Computed values

Calculations on TiVCo2As2 in P-4m2 with MS0 yield a volume of 14.1 Å³/atom.

With DFT-PBEsol, we obtain for orthorhombic TaWN2 in Cmc2_1 a volume of 10.3 Å³/atom.

With HSE12+SOC, we obtain for rhombohedral Zn5S2Se2Te in R3m a volume of 22.9 Å³/atom.

With DFT-PBEsol, we obtain for tetragonal Rh2Ni4AlGe5 in I4/mmm a volume of 12.8 Å³/atom.